## monoclinic HfO2 in P21/c, La on Hf's site next to Ta on Hf's site, charge +1, spin 1/2, about C1 symmetry, nucleus: Hf with 7 O at 2.02 to 2.49 Å, 2.04 Å from the atom with the most spin
r2SCAN on HSE06 geometries results
remark: the isotropic part lacks core polarization
isotropic ¹⁷⁷Hf hyperfine coupling a: -18.5 MHz
axial ¹⁷⁷Hf hyperfine coupling b (A∥ = a + 2b): -0.81 MHz